Formula & Space group & Case & Method & Remark & Electron-wind coefficient K = Z*$_{wind}$ ρ for current along the jump (negative for a push along the electron flow) [μΩ·cm] \\
\hline
cubic Ag & Fm-3m & hop of a single Ir impurity into an adjacent Ag vacancy, migration path of 2.9 Å, initial-to-final site vector (0, 0.5, 0.5) in crystal coordinates & PBEsol + a wind-force scattering model & the same calculation in r2SCAN missed its lab check & -513 \\